DFT results

Task: estimate the r²SCAN+rVV10 result for the reaction MoOF4 → MoOF3* + F* at a full inhibitor layer of acetylacetone (enol) (bound by Hacac → C5H7O2* + ½ H2; 3.3 per nm²) on clean (110) surface of molybdenum (supercell area of 1.54 nm²) (remark: not checked against measurements; other bonds change too).
Answer: reaction energy with the products still adsorbed, referenced to the separated reactants -1.30 eV

Task: estimate the optB88-vdW//rev-vdW-DF2 result for the reaction Si(CH3)3(N(C(CH3)(NCH3))(CH3))* → Si(CH3)2(N(C(CH3)(NCH3))(CH3))* + CH3* on Ir(111) (remark: not checked against measurements).
Answer: reaction energy relative to isolated adsorbed species, without coadsorbate interactions -1.11 eV

Task: estimate the rev-vdW-DF2 result for the reaction CH3C(C)CCCH3* → 2 CH3CC* on Ru(10-11) (remark: not checked against measurements).
Answer: reaction energy relative to isolated adsorbed species, without coadsorbate interactions -0.38 eV

Q: What does rev-vdW-DF2 give for the dissociation of adsorbed PH into adsorbed H and P on Rh(211) (remark: not checked against measurements)?
A: The reaction energy relative to isolated adsorbed species, without coadsorbate interactions is -0.55 eV.

Q: What does rev-vdW-DF2//r²SCAN+rVV10 give for the reaction tBuCOOH → O2CtBu* + H* (by O-H scission, opening one of the surface's Si-O bonds; tBuCOOH = pivalic acid) on methylated amorphous SiO2 with 2.8 × 10¹⁴ Si-CH3/cm² and 1.4 × 10¹⁴ OH/cm² (SiOCH model) (supercell area of 1.45 nm²) (remark: not checked against measurements; one patch of a glass that a learned potential made; the slab may have a lower form)?
A: The reaction energy with the products still adsorbed, referenced to the separated reactants is -0.70 eV.

Task: estimate the HSE06-D3(BJ)//r²SCAN+rVV10 result for the reaction phenol → OPh* + H* (by O-H scission, opening one of the surface's Si-N bonds) on amorphous Si3N4 with 4.3 NH2 and 4.3 NH per nm² (1.16 nm² cell) (remark: not checked against measurements; its edge-sharing tetrahedra may be unusually reactive; one patch of a glass that a learned potential made; the slab has a lower form).
Answer: reaction energy with the products still adsorbed, referenced to the separated reactants -1.41 eV

Task: estimate the optB88-vdW//rev-vdW-DF2 result for the decomposition of *P2 to 2 *P over tetragonal MoSi2(112) with silicon termination (remark: not checked against measurements; the surface itself rearranges).
Answer: reaction energy relative to isolated adsorbed species, without coadsorbate interactions -0.26 eV

Q: What does rev-vdW-DF2//r²SCAN+rVV10 give for the reaction Ru(tmm)(CO)3 → Ru(tmm)(CO)2* + CO* (Ru(tmm)(CO)3 = tricarbonyl(trimethylenemethane)ruthenium) at a full inhibitor layer of acetic acid (bound by AcOH → C2H3O2* + ½ H2; 7.4 per nm²), less one molecule per cell, on clean (110) surface of tungsten (supercell area of 1.48 nm²) (remark: not checked against measurements; the inhibitors move aside, over an unknown barrier)?
A: The reaction energy with the products still adsorbed, referenced to the separated reactants is -0.03 eV.